Crystal; Space group; Functional; Remark; Energy of mixing ΔE_mix (reference states: MgLaNO and MgLaNS, both in space group Pmc21) [meV/atom]
Mg4La4N4SO3; Cm; MACE-MPA-0 (machine-learned potential); doubtful: the cell and its end members may not have kept one structure; 61.76